Computed values

Task: estimate the GAM result for a neutral rhodium antisite on the iridium site (Rh_Ir) in TaMnIrRh (I-4m2) (relative to the pure elements, supercell of 32 atoms) (remark: doubtful: it includes the strain energy of another functional's geometry).
Answer: defect formation energy 0.09 eV

Task: estimate the DFT-PBEsol result for a neutral missing boron atom (v_B) (site 2 of 2) in huntite-type ErAl3B4O12 (relative to the pure elements, supercell of 40 atoms).
Answer: defect formation energy 10.40 eV

Q: What does r²SCAN+rVV10 give for a neutral missing scandium atom (v_Sc) (next to 2 C and 1 N) in Sc8C3N (R-3m) (relative to the pure elements, supercell of 24 atoms) (remark: doubtful: it includes the strain energy of another functional's geometry)?
A: The defect formation energy is 4.08 eV.

Task: estimate the vdW-DF-C09 result for the neutral hydrogen interstitial (H_i) in Sc3Si5 (P31m) (scandium-rich, 24 atoms/cell) (remark: doubtful: it includes the strain energy of another functional's geometry).
Answer: defect formation energy 0.06 eV

Task: estimate the BEEF-vdW result for a neutral Ga-on-Cu antisite in YCu4Ga8 (C2/m) (26-atom cell, from the pure elements) (remark: doubtful: it includes the strain energy of another functional's geometry).
Answer: defect formation energy 1.20 eV

Task: estimate the MACE-MPA-0 (machine-learned potential) result for a neutral Fe vacancy (site 3 of 6) in MnFe14Ge (Cmmm) (32-atom cell, from the pure elements).
Answer: defect formation energy 1.38 eV

Q: What does MACE-MPA-0 (machine-learned potential) give for a neutral B vacancy in B2AsP (P-4m2) (32-atom cell, from the pure elements)?
A: The defect formation energy is 1.96 eV.

Q: What does DFT-HSE06 give for a neutral Pt vacancy (site 1 of 3) in Yb3Pt4 (R-3) (28-atom cell, Yb-rich) (remark: doubtful: it includes the strain energy of another functional's geometry)?
A: The defect formation energy is -0.48 eV.

Task: estimate the DFT-PBEsol result for a neutral aluminum self-interstitial (Al_i) in Sc12ZrAl3 (P4/mmm) (relative to the pure elements, supercell of 32 atoms).
Answer: defect formation energy 1.82 eV

Q: What does r²SCAN+D3(BJ)-ATM give for a neutral missing niobium atom (v_Nb) in NbMo6 (R-3) (niobium-rich, 35 atoms/cell)?
A: The defect formation energy is 3.83 eV.

Task: estimate the DFT-r2SCAN result for a neutral missing niobium atom (v_Nb) (next to 4 S and 2 Se) in NbMoS2Se2 (Imm2) (relative to the pure elements, supercell of 24 atoms) (remark: doubtful: it includes the strain energy of another functional's geometry).
Answer: defect formation energy 5.35 eV

Task: estimate the PET-OMat-S (machine-learned potential) result for a neutral missing lead atom (v_Pb) (site 2 of 2) in Pb3CdSn2S6 (P-1) (relative to the pure elements, supercell of 36 atoms).
Answer: defect formation energy 1.18 eV

Task: estimate the DFT-HSE06 result for a neutral missing niobium atom (v_Nb) in SrNbO3 (R-3c) (relative to the pure elements, supercell of 40 atoms) (remark: doubtful: it includes the strain energy of another functional's geometry).
Answer: defect formation energy 0.76 eV

Q: What does DFT (LDA) give for a neutral N interstitial in LaNi6Ge4 (P-6m2) (33-atom cell, from the pure elements) (remark: doubtful: it includes the strain energy of another functional's geometry)?
A: The defect formation energy is 0.51 eV.

Q: What does DFT-PBEsol give for a neutral Tl vacancy (4-fold site) in Tl2CO3 (C2/m) (36-atom cell, from the pure elements)?
A: The defect formation energy is 2.16 eV.

Task: estimate the DFT-r2SCAN result for a neutral missing molybdenum atom (v_Mo) (site 1 of 3) in TiMo3C2N2 (P3m1) (relative to the pure elements, supercell of 32 atoms) (remark: doubtful: the cell isn't fully relaxed).
Answer: defect formation energy 5.57 eV

Task: estimate the SevenNet-0 (machine-learned potential) result for a neutral missing cesium atom (v_Cs) in CsLaTe2 (P63/mmc) (relative to the pure elements, supercell of 32 atoms).
Answer: defect formation energy 2.00 eV

Q: What does SevenNet-l3i5 (machine-learned potential) give for a neutral indium antisite on the magnesium site (In_Mg) in SrMg2In9 (P4/mmm) (relative to the pure elements, supercell of 24 atoms)?
A: The defect formation energy is 0.23 eV.

Q: What does vdW-DF give for a neutral lanthanum antisite on the silver site (La_Ag) (4-fold site) in La2Ag3Zn4In (P-4m2) (relative to the pure elements, supercell of 30 atoms) (remark: doubtful: it includes the strain energy of another functional's geometry)?
A: The defect formation energy is 1.33 eV.

Task: estimate the DFT-r2SCAN result for a neutral missing sulfur atom (v_S) (next to 3 In and 1 Mg) in Mg2TiIn3S8 (R-3m) (relative to the pure elements, supercell of 28 atoms).
Answer: defect formation energy 2.99 eV

Task: estimate the optB88-vdW result for a neutral Ge-on-Sc antisite (next to 3 As and 3 Te) in Sc6GeAs2Te3 (P-1) (36-atom cell, from the pure elements) (remark: doubtful: it includes the strain energy of another functional's geometry).
Answer: defect formation energy 2.87 eV

Q: What does PET-OMat-S (machine-learned potential) give for a neutral missing germanium atom (v_Ge) (5-fold site) in Fe2Ge3 (P-4c2) (germanium-rich, 40 atoms/cell)?
A: The defect formation energy is 2.15 eV.

Q: What does SOGGA give for a neutral titanium antisite on the tantalum site (Ti_Ta) in Ti2Ta2Co (I4/mmm) (relative to the pure elements, supercell of 25 atoms) (remark: doubtful: it includes the strain energy of another functional's geometry)?
A: The defect formation energy is -0.03 eV.

Task: estimate the DFT-PBEsol result for a neutral gold antisite on the tin site (Au_Sn) (next to 1 Ag, 2 Au and 3 Pd) in Pd2AuAgSn4 (P2/m) (relative to the pure elements, supercell of 32 atoms).
Answer: defect formation energy 1.09 eV